C6H14N2 (P21/c, monoclinic) by r2SCAN+rVV10 → average electron effective mass 1.30 m₀
AgNi3(HPO4)2(PO4) (C2/c) by r2SCAN+U → Bader volume averaged over Ag sites 17.2 Å³, Bader volume averaged over Ni sites 9.0 Å³, Bader volume averaged over H sites 1.2 Å³, Bader volume averaged over P sites 2.8 Å³, Bader volume averaged over O sites 13.0 Å³
RaFeOsO6 (P312) by r2SCAN+U → average QTAIM charge of Ra 1.76 e, average QTAIM charge of Fe 1.93 e, average QTAIM charge of Os 2.74 e, average QTAIM charge of O -1.07 e
C7H12Cl6N6O6 (C2) by r2SCAN+rVV10 → bulk/shear modulus ratio 2.37, longitudinal sound velocity 4.01 km/s, shear wave velocity 2.08 km/s, Debye-averaged speed of sound 2.33 km/s, θ_D 307 K, minimum lattice thermal conductivity κ_min 0.89 W/m·K
Sr2PdRhO6 (C2/m, monoclinic) by hybrid DFT (HSE06) → theoretical min. direct gap 1.29 eV
TlSmSe2 (R-3m) by r2SCAN+rVV10 shifted to the HSE06 gap → real part of the refractive index at 589 nm with the electric field perpendicular to c 3.01, refractive index at 589 nm for light polarized along c 3.10
Ca8Zn4Ge5Si3O28 (P1) by DFT (r2SCAN) → average electron effective mass 0.44 m₀
La5IrS4 (I4/mmm) by r2SCAN+rVV10 → number of electrons in occupied 5d states per La atom 2.0, number of electrons in occupied 4f states per La atom 0.2, band center ε_4f − E_F of occupied La states -2.51 eV, number of electrons in occupied 5d states per Ir atom 8.0, band center ε_5d − E_F of occupied Ir states -2.61 eV, number of electrons in occupied 3p states per S atom 4.5